Calculated properties

intermetallic Pd4Cu5Sn3 [P3m1, no. 156], same cell size and shape as Ni4Cu5Sn3 | GGA-PBEsol | mean distance to the closest neighbouring atom 2.546 Å | first-shell ⟨d⟩ at the Pd site 2.639 Å
matlockite-type BaFI, ε = +1.6% along [100], all other strain components zero | GGA-PBEsol | mean distance to the closest neighbouring atom 2.961 Å | shortest Ba–neighbor distance in the first coordination shell 2.657 Å | longest Ba–neighbour distance in the first coordination sphere 2.690 Å